tetragonal VZnGe (space group P4/nmm) by GGA-PBEsol => density of states within about 0.2 eV of the Fermi energy 0.510 states/eV per atom, Voigt–Reuss–Hill shear modulus 50.22 GPa, VRH Young's modulus 133.2 GPa, stiffness matrix element C11 163.5 GPa, stiffness matrix element C12 127.0 GPa, stiffness matrix element C13 69.90 GPa
VNbP2 (space group P-3m1) by GGA-PBEsol => density of states within about 0.2 eV of the Fermi energy 0.535 states/eV per atom, average v_F 2.657 10⁵ m/s, Voigt–Reuss–Hill shear modulus 116.0 GPa, VRH Young's modulus 289.5 GPa, stiffness matrix element C11 256.6 GPa, stiffness matrix element C12 115.1 GPa
tetragonal Cd₅SSe₄ (space group I4̄) by PET-OMat-S (machine-learned potential) => frequency of the lowest Γ-point optical mode (negative values denote imaginary frequencies) 46.81 cm-1, Tr(κ_L)/3 at 300 K 9.702 W/m-K, 300 K lattice thermal conductivity (LTC) transverse to the c axis 9.855 W/m-K, κ_L along the c axis at 300 K 9.396 W/m-K, directionally averaged lattice thermal conductivity at 300 K without isotope scattering 9.965 W/m-K
Al5P2As3 (space group I-4m2), -2% biaxial strain in the (110) plane by GGA-PBEsol (remark: doubtful) => mean electronic dielectric constant ε_∞ 8.976, directionally averaged long-wavelength refractive index 2.996